DFT results

formula  symmetry  system  functional  remark  result
bare amorphous InGaZnO4  -  C atom (in C5HF6O2; bonded to O and 2 C; one of 2 alike) of reacted hexafluoroacetylacetone (enol) (split into C5HF6O2 (on In and Zn) and H (on O)), coverage 0.86 per nm²  r2SCAN ΔSCF on r2SCAN+rVV10 geometries  not checked against measurements; one small patch, and a learned potential made the glass; other products may be lower  initial-state part of the C 1s shift (relative to C bonded to O and 2 C in gaseous Hhfac, 1.23, 1.43 and 1.54 Å from its heavy neighbours) 0.76 eV
cubic GaAs  -  antimony dopant on a gallium site (Sb_Ga), charge state +1, 1 unpaired electron, free-carrier scattering neglected, defect concentration 1 × 10²⁰ cm⁻³  r2SCAN + T-matrix and Boltzmann transport  this method missed its lab check on dopants that give free carriers; the defect's scattering is probably a little low; leaves out scattering by the defect's spin or reorientation  lattice thermal conductivity at 300 K (free paths limited by boundaries to 20 nm) 5.46 W/(m K); lattice thermal conductivity at 300 K (free paths limited by boundaries to 100 nm) 9.87 W/(m K); lattice thermal conductivity at 300 K (free paths limited by boundaries to 1000 nm) 14.5 W/(m K)
(1̄11)-oriented monoclinic ZrO₂ after surface hydroxylation (4.5 × 10¹⁴ OH/cm² in bridging sites)  -  C atom (in C6H6N; bonded to H and 2 C, and to Zr of the surface) of the adsorbed product of the step OH* + aniline → NHPh* + H2O, 0.75 nm⁻² coverage  PBEsol ΔSCF on r2SCAN+rVV10 geometries  not checked against measurements; the product may have lower forms  core-level C 1s binding-energy shift (relative to C bonded to H and 2 C in gaseous aniline, 1.39 and 1.40 Å from its heavy neighbours) -1.40 eV
H loss from CH₂NH* to give CH₂N* and H* on the Si-terminated (210) facet of TiSi (axis convention b < c < a)  -  -  r2SCAN+rVV10//rev-vdW-DF2  the same calculation in rev-vdW-DF2 missed its lab check  activation barrier from the adsorbed reactant 0.89 eV; energy of the transition state relative to the gas-phase reactant -0.87 eV
interstitial H in amorphous In-Ga-Zn oxide (In:Ga:Zn = 3:1:2)  -  mean over samples  DD-PBE0 + transition-state theory with r2SCAN prefactors  a learned potential made the glass; the activation energy is too high, to judge by measurements  activation energy of the defect's diffusivity (charge +1, 100 to 400 °C) 1.22 eV
first transition state in the aqueous cleavage of the Si-O bond of Si(OH)2F-OH by HF2⁻  -  3 further explicit waters, etchant at 1 mol/L, associative path; at this point: Si-F forms and H transfer  B3LYP-D4/C-PCM  -  Si-O distance (bond to the leaving group) 1.646 Å; magnitude of the imaginary frequency 175 cm-1; Si-F distance (forming bond) 2.270 Å; angle between the forming bond and the bond to the leaving group 80 degrees
gas-phase ion-pair dissociation e⁻ + TaF₂(NH₂) → TaF(NH₂)⁺ + F⁻ + e⁻  -  -  ωB97M-V//ωB97X-D3(BJ)  not checked against measurements; a ground state's spin is unsure  thermochemical threshold energy at 0 K 10.51 eV
rutile SnO2  P42/mnm  Ni on Sn's site  r2SCAN with HSE06 band edges  less sure for a partly filled d or f shell; a charge may not be stable; the host's gap may be too narrow; this method missed its lab check  transition level above valence band (-1/-2) 2.57 eV; transition level below conduction band (-1/-2) 0.28 eV
Si(100)-(2×1), with one Cl on each dimer atom  -  one impact of a neutral 5 eV Cl atom, incident along the normal, aimed at a point 0.1 Å from the highest Si atom, on a line that passes 0.75 Å from Cl 1.9 Å above the top and 0.10 Å from Si at the top, slab at 0 K, depths below the host's highest atom, negative above it  r2SCAN molecular dynamics  one trajectory, not a mean  distance from the projectile to its nearest atom (at 88.4 fs) 2.54 Å; distance from the projectile to its nearest atom (at 129.9 fs) 2.52 Å; distance from the projectile to its nearest atom (at 171.9 fs) 3.11 Å; distance from the projectile to its nearest atom (at 213.7 fs) 2.54 Å; distance from the projectile to its nearest atom (at 285.3 fs) 2.50 Å; distance from the projectile to its nearest atom (at 324.3 fs) 1.99 Å
gaseous HfCp(OH)3⁺  -  doublet, cation of: (cyclopentadienyl)trihydroxohafnium  ωB97X-D3(BJ)  -  shortest Hf-C distance (center to ligand) 2.609 Å; longest Hf-C distance (center to ligand) 2.706 Å; shortest Hf-O distance (center to ligand) 1.896 Å; longest Hf-O distance (center to ligand) 1.905 Å; smallest Cp-Hf-O angle 104 degrees; largest Cp-Hf-O angle 116 degrees
S–Y pair (neutral atoms, isolated)  -  head-on approach along the lowest potential curve found, at the stated c.m. energy  scalar-relativistic PBE0  not checked against measurements  distance of closest approach (at 1000 eV) 0.531 Å; distance of closest approach (at 3000 eV) 0.3569 Å
amorphous SiO₂ with 4.1 OH groups/nm²  -  Al atom (in C6H20AlN3; bonded to 3 N, and to O of the surface) of reacted Al(NMe2)3 (turned into C6H20AlN3 (with H2 from the slab, on O)), 0.69 nm⁻² coverage  r2SCAN+rVV10  one small patch, and a learned potential made the glass; the surface is metastable, as it has a lower form; other products may be lower  shortest bond length Al-N 1.78 Å; longest bond length Al-N 1.99 Å; bond length Al-O (to the surface) 1.71 Å; height above the adsorbate-free surface's top heavy atom 0.6 Å
T2-phase Ta₅GeB₂  -  r2SCAN lattice parameters and atomic positions  DFT-HSE06  -  product ρλ of resistivity and mean free path (constant mean free path, along a) 18.3 ×10⁻¹⁶ Ω m²; product ρλ of resistivity and mean free path (constant mean free path, along c) 21.3 ×10⁻¹⁶ Ω m²; product ρλ of resistivity and mean free path (constant mean free path, from the conductivity's mean over directions) 19.2 ×10⁻¹⁶ Ω m²
C at the [11̄0]-tilt Σ3 (111) symmetric grain boundary in bcc W  -  interstitial solute, areal density 2.87 nm⁻²  PBEsol + Landauer transport  the same calculation in r2SCAN missed its lab check on pure metals' clean boundaries; the functionals differ widely on the added resistance; may not be converged  specific resistance added to the clean boundary's -0.13 fΩ m²; specific resistance 1.28 fΩ m²; mean electron reflection probability 54.3 %; Landauer conductance per area 0.4248 ×10¹⁵ S/m²
BCl3 adsorbed on hydroxylated wurtzite ZnO(10-10), with 3.0 terminal OH, 3.0 bridging OH and 3.0 H2O per nm²  -  coverage 0.75 per nm², reacted: split into BOHCl2 (with OH from the surface, unbound) and Cl (on Zn), 1 B-Cl bond opened  rev-vdW-DF2//r2SCAN+rVV10  not checked against measurements; other products may be lower  reactive adsorption energy from the gas (negative if exothermic) -1.76 eV
Ir–Pb pair (neutral atoms, isolated)  -  vs. Ecm, classical scattering on the repulsive part of V(r), lowest state found  scalar-relativistic Hartree-Fock  not checked against measurements  momentum-transfer cross section (at 100 eV) 6.17 Å²; momentum-transfer cross section (at 300 eV) 4.06 Å²; momentum-transfer cross section (at 1000 eV) 2.38 Å²; momentum-transfer cross section (at 3000 eV) 1.38 Å²
gaseous acetic acid (AcOH)  -  C atom (bonded to 2 O and C), free molecule  PBEsol ΔSCF on r2SCAN+rVV10 geometries  -  core-level C 1s binding energy (from the vacuum level, calibrated to one measured line) 295.17 eV; core-level C 1s binding-energy shift (relative to C bonded to 4 H in gaseous CH4) 4.33 eV
c-BN  -  titanium dopant on a boron site (Ti_B), in the q = +1 charge state  DFT-HSE06  from a small supercell, whose images affect the defect strongly  distance from Ti to N (the 4 nearest N) 1.80 Å; stretching force constant between Ti and N (the 4 nearest N) 27.6 eV/Å²
decomposition of surface-bound CCH₂CH₂CH(O)CHC to surface-bound CCH₂CHCH(O)CHC and hydrogen adatom on Ru(0001)  -  -  harmonic transition-state theory on rev-vdW-DF2  this method missed its lab check on barriers  log10 of the forward rate constant in s⁻¹ (200 °C) 3.7; log10 of the forward rate constant in s⁻¹ (300 °C) 5.4; log10 of the forward rate constant in s⁻¹ (400 °C) 6.7; log10 of the backward rate constant in s⁻¹ (300 °C, per site at unit coverages) 7.2
NH₂/NH-terminated amorphous Si₃N₄ (4.3 NH₂/nm², 4.3 NH/nm²)  -  reaction [C2F3O2]* + Ru(tmm)(CO)3 → [C2F3O2]Ru(tmm)(CO)2* + CO (Ru(tmm)(CO)3 = tricarbonyl(trimethylenemethane)ruthenium) at a full inhibitor layer of CF3COOH (bound by CF3COOH + NH2* → C2O2F3* + NH3; 3.4 per nm²), 1.16 nm² supercell  HSE06-D3(BJ)//r2SCAN+rVV10  not checked against measurements; an unconfirmed saddle; its edge-sharing tetrahedra may be unusually reactive; one patch of a glass that a learned potential made; the slab has a lower form  transition-state energy (relative to the separated reactants) 1.37 eV; activation barrier (from the adsorbed state) 1.81 eV
MoO₃ (amorphous, OH: 4.1 nm⁻², Mo native oxide model) vs SiO₂ (amorphous, OH: 4.1 nm⁻²)  -  initial uptake of HfCl4 after the inhibitor butanethiol (100 Pa; a layer with a one-molecule gap in each cell wherever it stays), P_prec = 10 Pa  transition-state theory on r2SCAN+rVV10 (no better than guessing on published processes)  this method missed its lab check on sticking probabilities; first steps on ideal surfaces, not a film's selectivity; one patch of a glass that a learned potential made; the slab has a lower form; this approach missed its lab check on selectivity  log10 of the uptake rate on oxidised Mo over that on SiO2 (150 °C) 0.0; log10 of the uptake rate on oxidised Mo over that on SiO2 (250 °C) -0.1; log10 of the uptake rate on oxidised Mo over that on SiO2 (350 °C) -0.2
t-HfO₂ (112) slab in vacuum (P42/nmc, 8 cation layers)  -  indexing cell 3.6 Å × 3.6 Å × 5.2 Å, H₂O uptake of 4 per 36 Å² per side  one-shot HSE06 on r2SCAN+rVV10 orbitals and geometries  not checked against measurements; it may have no barrier to the lower form; only metastable  energy relative to the bulk monoclinic (P21/c) phase and free H2O at 0 K 15.3 meV per cation
wurtzite GaN  -  sodium dopant on a gallium site (Na_Ga), total magnetic moment 2 μB for q = 0 and 1 μB for q = -1  DD-r2SCAN  from an extrapolated curve; such barriers missed their lab check, and real ones can be far lower  classical capture barrier from the configuration-coordinate curves (electron capture at charge 0) 1.50 eV; classical capture barrier from the configuration-coordinate curves (hole capture at charge -1) 0.27 eV
stack of 3 H-MoTe₂ monolayers arranged as AbA BaB AbA  -  anion positions in capital letters, lowest atomic plane first  HSE06 on r2SCAN+rVV10 geometries  not checked against measurements  mean electrostatic potential at layer 2's atoms minus layer 1's (from the bottom) 8.6 mV; mean electrostatic potential at layer 3's atoms minus layer 2's (from the bottom) -8.6 mV